Simulation summary

C8H16N6S2 [C2/c] was studied in r2SCAN+rVV10 shifted to the HSE06 gap, where its refractive index at 589 nm (at 29° from c) equals 1.68, its refractive index at 589 nm (along b) equals 1.77 and its refractive index at 589 nm (at 13° from a) equals 1.98.

HoH2Br [R-3m] was studied in r2SCAN+rVV10 shifted to the HSE06 gap, where its refractive index at 589 nm (across c) equals 2.50 and its refractive index at 589 nm (along c) equals 2.24.

Pm6WO12 [R-3] was studied in r2SCAN shifted to the HSE06 gap, where its refractive index at 589 nm (across c) equals 2.10 and its refractive index at 589 nm (along c) equals 2.06.

Mg3BaGeN4 [Cm] was studied in r2SCAN shifted to the HSE06 gap, where its refractive index at 589 nm (along c) equals 2.37, its refractive index at 589 nm (along b) equals 2.40 and its refractive index at 589 nm (perpendicular to the bc plane) equals 2.42.

TiCdAg2S4 [I-42m] was studied in r2SCAN shifted to the HSE06 gap, where its refractive index at 589 nm (across c) equals 2.85 and its refractive index at 589 nm (along c) equals 2.98.

Within r2SCAN+rVV10 shifted to the HSE06 gap, C8H9NO2S [P-1] is found to have a refractive index at 589 nm (at 43° from b) of 1.61, a refractive index at 589 nm (at 29° from a) of 1.89 and a refractive index at 589 nm (at 36° from c) of 2.02.

Within r2SCAN shifted to the HSE06 gap, Cr2CdSeS3 [Imm2] is found to have a refractive index at 589 nm (along a) of 3.25, a refractive index at 589 nm (along b) of 3.23 and a refractive index at 589 nm (along c) of 3.27.

Rb4NaCuO2Se [P4/mmm] was studied in r2SCAN+rVV10 shifted to the HSE06 gap, where its refractive index at 589 nm (across c) equals 1.85 and its refractive index at 589 nm (along c) equals 1.88.